Computed values

| crystal | space group | functional | remark | ΔE_mix vs. R-3m LaCuO2 and R-3m GaCuO2 [meV per atom] |
|---|---|---|---|---|
| LaGa2Cu3O6 | C2/m, No. 12 | r²SCAN | doubtful: the cell and its end members may not have kept one structure | 96.94 |